| compound | symmetry | system | method | remark | result |
|---|---|---|---|---|---|
| Cd5Se4S | P3m1 | - | HSE06 | - | computed band gap 1.57 eV |
| Zr2Pb2C | P-3m1 | (0001) surface | r2SCAN | on (0001), next to Pb | dissociative adsorption barrier of gas-phase H$_{2}$ (r2SCAN) 1.35 eV; E$_{TS}$ for H$_{2}$ dissociation in r2SCAN 1.35 eV; r²SCAN co-adsorption energy of adjacent H$_{2}$ fragments 0.84 eV |
| Bi$_{3}$AsSe$_{3}$ | P2$_{1}$/m | - | r²SCAN+rVV10 | - | magnetization M 0.00 μB per atom |
| Sr3LaAs2Te | C2 | - | r2SCAN | - | maximum local magnetic moment 0.31 μ_B; magnetisation μ$_{0M}$ 0.00 T; energy of the lowest non-ferromagnetic order relative to the ferromagnetic state -9 meV per magnetic atom |
| Na$_{2}$CdOsN$_{4}$ | I$\bar{4}$2m | - | r2SCAN | - | formation energy per atom 0.04 eV atom⁻¹ |
| Ag3Bi4O12 | R-3 | - | r2SCAN | - | magnetization M 0.06 μB per atom |
| HgGa$_{2}$S$_{3}$Br$_{2}$ | Amm2 | - | HSE06 | - | computed minimum vertical gap between the valence and conduction bands 2.49 eV |
| TlScHfSe$_{4}$(102) surface | Pnma | - | r2SCAN | - | surface formation energy 0.36 J m-2 |
| KSbF$_{6}$ | P4$_{2}$/mcm | - | HSE06 | - | computed band gap 7.66 eV |
| Ni$_{3}$S$_{8}$ | R$\bar{3}$ | - | r2SCAN | - | mass density 4.03 g cm⁻³; energy above the convex hull of competing phases 55 meV/atom; cohesive energy (E$_{coh}$) 3.71 eV atom⁻¹; electronic DOS g(E$_{F}$) 0.32 per eV per atom |
| Ba$_{5}$Sn$_{4}$O$_{13}$ | I4/mmm | - | QSGW with the vertex | - | QP energy gap at the vertex-corrected QSGW level 4.34 eV; lowest direct QP bandgap (QSGW incl. vertex correction) 4.62 eV |
| CdZn2O3 | Cmc21 | - | r2SCAN | - | mass density 6.14 g cm⁻³; energy above the convex hull of competing phases 24 meV/atom; cohesive energy (E$_{coh}$) 3.55 eV atom⁻¹ |